{"compound": "ThCr2Si2-type SrCo2Si2", "system": "biaxially strained by +1% in the (001) plane, cell otherwise fixed", "method": "DFT-PBEsol", "softest optical mode frequency at q = 0 (negative if unstable) [cm⁻¹]": 156.6}
{"compound": "Ni2CuGa", "space_group": "P4/mmm", "method": "hybrid DFT (HSE06)", "softest optical mode frequency at q = 0 (negative if unstable) [cm⁻¹]": 147.5}
{"compound": "Mg2PdIn", "space_group": "P4/mmm", "method": "PET-OMat-S (machine-learned potential)", "softest optical mode frequency at q = 0 (negative if unstable) [cm⁻¹]": 55.57}
{"compound": "Cs2PtCl2Br2", "space_group": "Pmm2", "method": "rev-vdW-DF2", "softest optical mode frequency at q = 0 (negative if unstable) [cm⁻¹]": 52.24}